Simulation summary

compound & space group & system & theory & distance from H to its nearest atom (in the bulk) [Å] & Löwdin charge of H (in the bulk) [e] \\
\hline
Ta & Im-3m & interstitial H at the 1/2⟨111⟩ screw dislocation, Burgers vector 1/2⟨111⟩, line along ⟨111⟩, one defect per 8.5 Å of line & PBEsol & 1.90 & -0.10 \\